DFT results

With HSE06 on r2SCAN geometries, we obtain for an O atom (bonded to 2 Ga and 1 Zn; 3.38 Å from the defect) at interstitial H (charge +1; as a hydroxyl; nearest metals Zn at 2.3 Å, Zn at 2.4 Å, Ga at 2.5 Å, Ga at 2.8 Å and In at 3.2 Å) in non-crystalline InGaZnO4 formed by cooling at 270 kelvin per picosecond (remark: such values missed their lab check; a learned potential made the glass) a ¹⁷O NMR quadrupolar coupling parameter C_Q of 5.90 MHz.